Calculated properties

PBEsol+DMFT gives A15 trivanadium silicide a largest lasting magnetic moment of any d shell in the paramagnetic regime of 0.286 Bohr magnetons, a largest unscreened (instantaneous) d-shell local moment of 1.871 Bohr magnetons and a ratio of the quasiparticle effective mass to the band mass of 1.293.

LDA predicts that Ti2VSi3 [Amm2] (-1% biaxial strain in the (010) plane) has a volume of 13 A^3/atom.

PBEsol predicts that SrAu4Bi4 [I4/m] (remark: without LO-TO splitting) has a top zone-centre optical mode of 147 cm⁻¹.

HSE06 gives Ag2NiAu [P4/mmm] (at 6 GPa) a volume of 15 A^3/atom.

PBEsol gives Pt4Al [I4/m] a formation energy of -0.5 eV atom⁻¹.

PET-OMAD-S (machine-learned potential) predicts that LaAg5S4 [C2/m] (remark: without LO-TO splitting) has a top zone-centre optical mode of 279 cm⁻¹.

PBEsol+D3(BJ) predicts that C6H9N3S2 [P21] has an electron band mass of 1.95 mₑ.

LDA predicts that ordered W0.5Mo0.5Se0.25Te1.75 [P3m1] (-1% uniaxial strain along [1-100]) has an electron band mass of 0.79 mₑ.

MGGAC predicts that ordered Mg0.2Cd0.4Hg0.4Se [C2] has a computed energy band gap of 1.4 eV.

PBEsol gives ZnMg5Se4Te2 [P3m1] an electron band mass of 0.17 mₑ.

HSE06 predicts that La2YO2 [I4/mmm] has a C44 of 13.39 GPa, a Poisson's ratio (Hill) of 0.291, an isotropic aggregate V_P of 3.941 km s⁻¹, a polycrystalline transverse sound velocity of 2.140 km s⁻¹ and a Debye temperature from elastic constants of 230.3 K.

PBEsol predicts that NiAs-type IrSn (at 3 GPa) has a near-Fermi-level density of states (DOS, window half-width ≈ 0.2 eV) of 0.381 states/eV per atom and an avg. Fermi velocity v_F of 7.977 10⁵ m/s.

PET-OMat-S (machine-learned potential) gives ordered Sn0.2Ge0.4Si0.4 [Imm2] a volume of 25 A^3/atom.

SevenNet-l3i5 (machine-learned potential) predicts that SrNiGe2 [Cmcm] has a formation energy of -0.5 eV atom⁻¹.

rev-vdW-DF2 gives ScSiSe3 [R-3] (+1.5% biaxial strain in the (0001) plane) a computed E_g (direct) of 1.330 eV.

PBEsol predicts that MnCu4S5 [I-4] (+2% biaxial strain in the (001) plane, other dimensions held) (remark: doubtful) has an E_strain of 7.680 meV/atom.